Computed values

Ru$_{4}$CoPtAl$_{6}$ [P4/mmm, #123], (001) in-plane biaxial strain of -0.5% | r²SCAN | lattice parameter a: 2.968 angstrom | c: 17.76 angstrom | density ρ: 8.703 g cm⁻³ | ⟨d$_{NN}$⟩: 2.544 angstrom | minimum first-shell coordination distance d$_{min}$ of Pt: 2.662 angstrom | largest Pt–ligand distance in the first coordination shell: 3.008 angstrom